DFT results

compound & case & method & remark & result \\
\hline
m-HfO$_2$($\bar{1}$11) surface, adsorbate-free & reaction SiH3(NiPr2) → SiH3* + NiPr2* (dissociative adsorption), 1.31 nm² supercell & r2SCAN+rVV10 & - & TS bond length of the new Si-O bond 1.66 angstrom; TS bond length of the new N-Hf bond 2.21 angstrom; saddle-point distance R(Si···N) of the bond broken in the reaction 2.58 angstrom \\
H/Si$_{0.5}$Ge$_{0.5}$(100)-(2×1) at a coverage of one H on each dimer atom & etch step (*Ge)(*GeH)(*Si)Si(OH) + H2O(g) + H2O(g) → (*Ge)(*Si)Si(OH)2 + *GeH2 + H2O(g) (H2O breaking the Si-Ge dimer bond, with a second H2O as the proton's relay), reactant geometry at Si: r(Si–O) = 1.66, r(Si–Si) = 2.36, r(Si–Ge) = 2.40 and 2.46 Å, scissile bond 2.46 Å, A$_{cell}$ = 1.22 nm² & r2SCAN+rVV10 & one random arrangement of the alloy; the saddle may be that of another motion & Si-O distance at the transition state (a bond that the reaction forms) 1.79 Å; O-H distance at the transition state (a bond that the reaction forms) 1.40 Å; Ge-H distance at the transition state (a bond that the reaction forms) 2.45 Å; transition-state O-H bond length, shorter of the two bonds broken 0.98 angstrom; O-H distance at the TS (longer of the two bonds cleaved) 1.07 angstrom; silicon–germanium separation in the transition state for the bond that breaks 3.58 angstrom \\
α-cristobalite SiO$_2$(101) at a single-silanol coverage of 4.9 groups/nm² & etch step (*O)3SiF + H2O(g) → (*O)2SiF(OH) + *OH (H2O breaking the Si-O back bond; biaxially strained by +2%), 1.70 nm² surface cell & r2SCAN+rVV10 & - & Si-O distance at the transition state (a bond that the reaction forms) 1.79 Å; O-H distance at the transition state (a bond that the reaction forms) 1.28 Å; oxygen–hydrogen separation in the transition state for the bond that breaks 1.15 angstrom; silicon–oxygen separation in the transition state for the bond that breaks 1.85 angstrom; lower-bound value of the transition structure's imaginary frequency 902 cm⁻¹ \\
H-terminated Ge(111) (one H per surface Ge atom) & etch step (*Ge)Si(OH)3 + H2O(g) → *GeH + Si(OH)4(g) (H2O breaking the last Si-Ge back bond), 1.25 nm² surface cell & r2SCAN+rVV10 & - & Si-O distance at the transition state (a bond that the reaction forms) 1.81 Å; Ge-H distance at the transition state (a bond that the reaction forms) 2.51 Å; oxygen–hydrogen separation in the transition state for the bond that breaks 0.99 angstrom; silicon–germanium separation in the transition state for the bond that breaks 3.11 angstrom \\